| compound | case | functional | remark | result |
|---|---|---|---|---|
| the reaction CH3CHCH2* → CH2CHCH2* + H* on Si-terminated PtSi(011) (axes b < a < c) precovered with 15.8 Si per nm² | 1.58 nm² cell | harmonic transition-state theory on optB88-vdW//rev-vdW-DF2 | the same calculation in rev-vdW-DF2 missed its lab check on clean surfaces' barriers; the surface itself rearranges; the barrier may be too high, as the path starts above the reactants' lowest state; the search may have missed a lower arrangement of the layer | log10 k_fwd (s⁻¹) at 200 °C -5.4; log10 k_fwd (s⁻¹) at 300 °C -2.1; log10 k_fwd (s⁻¹) at 400 °C 0.3 |
| Si (Fd-3m) with S on 3.12% of the Si sites (1.5×10²¹ cm⁻³) | periodic array of neutral dopants, at the undoped r2SCAN lattice, no spin-orbit coupling | HSE06 on r2SCAN geometries | not checked against measurements; its carriers are neither clearly free nor bound | valence-band shift ΔE_v relative to the undoped crystal, aligned at the host cores -0.188 eV; fraction of spectral weight preserved at the valence band edge 92 %; percentage contribution of sulfur to the valence band maximum (VBM) 2.8 % |